Crystal	Space group	Method	Result
CoIr	I4_1/amd, no. 141	DFT-r2SCAN	spin-spiral energy gain over the lowest collinear state 5.5 meV per magnetic atom; spin rotation per unit length along the spiral propagation direction 369 ° per nm; pitch length of the magnetic spiral 10 Å; spin-spiral turn angle between the closest neighbors that turn, measured from collinear alignment 68 °
FeRhO3	P63/mmc	r2SCAN+U	spin-spiral energy gain over the lowest collinear state 16.8 meV per magnetic atom; spin rotation per unit length along the spiral propagation direction 747 ° per nm; pitch length of the magnetic spiral 5 Å; spin-spiral turn angle between the closest neighbors that turn, measured from collinear alignment 60 °
Ca4VO5	C2/m	DFT-r2SCAN	spin-spiral energy gain over the lowest collinear state 0.0 meV per magnetic atom; spin-spiral turn angle between the closest neighbors that turn, measured from collinear alignment 0.00 °; spin rotation per unit length along the spiral propagation direction 0 ° per nm
Ba4ZnScOsMoO12	Pmmn, no. 59	r2SCAN+U+rVV10	spin-spiral energy gain over the lowest collinear state 2.0 meV per magnetic atom; spin rotation per unit length along the spiral propagation direction 161 ° per nm; pitch length of the magnetic spiral 22 Å; spin-spiral turn angle between the closest neighbors that turn, measured from collinear alignment 88 °
K4Fe3GaO8	Cc, no. 9	r2SCAN+U	spin-spiral energy gain over the lowest collinear state 5.4 meV per magnetic atom; spin rotation per unit length along the spiral propagation direction 190 ° per nm; pitch length of the magnetic spiral 19 Å; spin-spiral turn angle between the closest neighbors that turn, measured from collinear alignment 79 °
LiMg8Mn2ScV3O15	Cm, no. 8	r2SCAN+U	spin-spiral energy gain over the lowest collinear state 2.2 meV per magnetic atom; spin-spiral turn angle between the closest neighbors that turn, measured from collinear alignment 82 °
Hf2Mn3Co	R-3m, no. 166	DFT-r2SCAN	spin-spiral energy gain over the lowest collinear state 0.0 meV per magnetic atom; spin rotation per unit length along the spiral propagation direction 0 ° per nm; spin-spiral turn angle between the closest neighbors that turn, measured from collinear alignment 0.00 °; portion of the energy cost of twisting the magnetic order offset by frustrated couplings 10 %
Co2NiGa3	P-3m1	DFT-r2SCAN	spin-spiral energy gain over the lowest collinear state 0.0 meV per magnetic atom; spin rotation per unit length along the spiral propagation direction 0 ° per nm; spin-spiral turn angle between the closest neighbors that turn, measured from collinear alignment 0.00 °; portion of the energy cost of twisting the magnetic order offset by frustrated couplings 20 %
Fe2W2O9	Cmc2_1, no. 36	r2SCAN+U	spin-spiral energy gain over the lowest collinear state 14.0 meV per magnetic atom; spin-spiral turn angle between the closest neighbors that turn, measured from collinear alignment 65 °
AlVO3	R-3	r2SCAN+U	spin-spiral energy gain over the lowest collinear state 0.0 meV per magnetic atom; portion of the energy cost of twisting the magnetic order offset by frustrated couplings 30 %; spin-spiral turn angle between the closest neighbors that turn, measured from collinear alignment 0.00 °; spin rotation per unit length along the spiral propagation direction 0 ° per nm
Cu5FeGa6O13	P-6m2, no. 187	r2SCAN+U	spin-spiral energy gain over the lowest collinear state 24.6 meV per magnetic atom; spin rotation per unit length along the spiral propagation direction 792 ° per nm; pitch length of the magnetic spiral 5 Å; spin-spiral turn angle between the closest neighbors that turn, measured from collinear alignment 60 °
ScTiMn3Fe	C2/m	DFT-r2SCAN	spin-spiral energy gain over the lowest collinear state 0.0 meV per magnetic atom; spin rotation per unit length along the spiral propagation direction 0 ° per nm; spin-spiral turn angle between the closest neighbors that turn, measured from collinear alignment 0.00 °; portion of the energy cost of twisting the magnetic order offset by frustrated couplings 5 %
Ta2Fe3Ga	R-3m, no. 166	DFT-r2SCAN	spin-spiral energy gain over the lowest collinear state 0.0 meV per magnetic atom; spin rotation per unit length along the spiral propagation direction 0 ° per nm; spin-spiral turn angle between the closest neighbors that turn, measured from collinear alignment 0.00 °; portion of the energy cost of twisting the magnetic order offset by frustrated couplings 25 %
Fe8Ti3O18	C2/m, no. 12	r2SCAN+U	spin-spiral energy gain over the lowest collinear state 6.5 meV per magnetic atom; spin rotation per unit length along the spiral propagation direction 281 ° per nm; pitch length of the magnetic spiral 13 Å; spin-spiral turn angle between the closest neighbors that turn, measured from collinear alignment 85 °
Cd2NiO3	P-3m1	r2SCAN+U	spin-spiral energy gain over the lowest collinear state 0.6 meV per magnetic atom; spin rotation per unit length along the spiral propagation direction 288 ° per nm; pitch length of the magnetic spiral 13 Å; spin-spiral turn angle between the closest neighbors that turn, measured from collinear alignment 88 °
MnFeBO4	Pnma, no. 62	r2SCAN+U	spin-spiral energy gain over the lowest collinear state 0.0 meV per magnetic atom; spin rotation per unit length along the spiral propagation direction 0 ° per nm; spin-spiral turn angle between the closest neighbors that turn, measured from collinear alignment 0.00 °; portion of the energy cost of twisting the magnetic order offset by frustrated couplings 60 %